First-principles data

- hydroxylated hexagonal La2O3(0001), with 10.0 OH per nm², etch step *La + *OH + HCl(g) → *La-Cl + H2O(g) (HCl turning OH into H2O), cell area 1.20 nm²: r²SCAN+rVV10 (remark: not checked against measurements; a higher saddle may lie on the way; includes a rearrangement after desorption; no saddle was found; the surface has many forms, and lower ones may exist; the surface is metastable, as it has a lower form) overall barrier (largest rise from any state to a later one, desorption included) 0.38 eV
- GaN(0001), with OH on three in four of the top Ga atoms and H2O on the rest, etch step *Ga + *OH + HCl(g) + H2O(g) → *Ga-Cl + H2O(g) + H2O(g) (HCl turning OH into H2O, with H2O as the proton's relay), 1.05 nm² cell: ωB97M-V//r²SCAN+rVV10 (remark: not checked against measurements; a barrierless path may exist; a higher saddle may lie on the way; the polar slab has an unscreened field; the saddle may be that of another motion; the surface is metastable, as it has a lower form) overall barrier (largest rise from any state to a later one, desorption included) 0.71 eV
- N out-diffusion at the Ru(101̄1) surface, 4.5 N/nm² adlayer (3 per cell), initial state: weakest-bound atom at its most stable site up to 2.15 Å deep, final state: at its most stable surface site, others adsorbed throughout: RPBE on rescaled rev-vdW-DF2 geometries (remark: not checked against measurements) overall barrier (without zero-point energy) 0.00 eV
- nitrogen ingress at the stepped (321) face of molybdenum, adsorbed nitrogen at 10.8 atoms per nm² (6 per cell), only the most loosely bound atom below the surface, moving from its most favorable site at most 2.15 Å deep to the most favorable one between 2.15 and 4.3 Å deep: BEEF-vdW on rescaled rev-vdW-DF2 geometries (remark: not checked against measurements; metastable, as a structure with another adatom moved lies lower; a whole plane shifted sideways, so it may depend on the slab's size) overall barrier (without zero-point energy) 1.75 eV